DFT results

r2SCAN predicts that Ca4Sr5 (I4/mmm) has a formation energy from the elements of 0.02 eV per atom.
r2SCAN gives Pt6Ni5Ti (C2/m) a formation energy from the elements of -0.35 eV per atom.
r2SCAN predicts that SnY2Ge (P21/m) has a formation energy from the elements of -0.90 eV per atom.
r2SCAN gives RbNa2LiF4 (Cmcm) a formation energy from the elements of -2.96 eV per atom.
r2SCAN gives Ca3In2 (C2/c) a formation energy from the elements of -0.50 eV per atom.
r2SCAN predicts that HfIn2F6 (P-3m1) has a formation energy from the elements of -3.07 eV per atom.
r2SCAN+U gives BaFe2(PO4)2 (P3121) a formation energy from the elements of -2.50 eV per atom.
r2SCAN+rVV10 predicts that Tl3Sc2PuTe6 (C2/m) has a formation energy from the elements of -1.06 eV per atom.
r2SCAN predicts that CaSr2Ba (Pmmm) has a formation energy from the elements of 0.02 eV per atom.
r2SCAN predicts that Al4FeLa (P21/m) has a formation energy from the elements of -0.31 eV per atom.
r2SCAN gives AlGa2Pd (Cmcm) a formation energy from the elements of -0.36 eV per atom.
r2SCAN+rVV10 gives C6H4CdN2O4S3 (P212121) a formation energy from the elements of -0.38 eV per atom.
r2SCAN predicts that SnSrF6 (R-3) has a formation energy from the elements of -3.32 eV per atom.
r2SCAN+rVV10 predicts that Sr4SbS2 (Cmcm) has a formation energy from the elements of -1.82 eV per atom.
r2SCAN+rVV10 predicts that BiCs3O3 (P213) has a formation energy from the elements of -1.55 eV per atom.
r2SCAN gives CoPt4 (I4/mmm) a formation energy from the elements of -0.08 eV per atom.
r2SCAN gives V4Hf2Si3C3 (C2/c) a formation energy from the elements of -0.70 eV per atom.
r2SCAN predicts that TaRhB (Cmcm) has a formation energy from the elements of -0.67 eV per atom.
r2SCAN gives Mg6PdAu3 (P21/m) a formation energy from the elements of -0.54 eV per atom.
r2SCAN predicts that Ga2CaAs2 (R-3m) has a formation energy from the elements of -0.78 eV per atom.
r2SCAN predicts that ZnNbTi6 (P4/mmm) has a formation energy from the elements of 0.00 eV per atom.
r2SCAN gives Ir4GeSi3 (Pm) a formation energy from the elements of -0.62 eV per atom.
r2SCAN predicts that Rh8Y3Sb4 (Fm-3m) has a formation energy from the elements of -0.78 eV per atom.
r2SCAN predicts that Rh5CaAs2 (Immm) has a formation energy from the elements of -0.56 eV per atom.